Simulation summary

LiC₆ [No. 191], +3% biaxial strain in the (0001) plane / rSCAN / electronic DOS in a window of about ±0.2 eV centered on the Fermi energy: 0.154 states/eV per atom / strain energy per atom: 47.07 meV per atom / average of the two in-plane principal stresses (tension taken as positive): 29.29 GPa
YPdC₂ [No. 38] / GGA-PBE / volume per atom: 13.8 Å³/atom
Si₂GeO₆ [No. 21], -3% biaxial strain in the (100) plane / GGA-PBEsol / volume per atom: 14.4 Å³/atom
Ga₂Ta₃ [No. 127] / LDA / electronic DOS in a window of about ±0.2 eV centered on the Fermi energy: 0.315 states/eV per atom
germanium(IV) selenide (GeSe₂), two-dimensional structure / SCAN / VBM depth below vacuum: 5.19 eV
Li6NCl3 [I4/m] / r²SCAN / volume per atom: 15.5 Å³/atom
Ti₂Ru₄RhAl₃ [No. 99] / GGA-PBEsol / volume per atom: 13.6 Å³/atom
CdZnW₂O₈ [No. 3], -1.2% uniaxial strain along [100] / PBE0@PBE / calculated smallest direct gap: 5.434 eV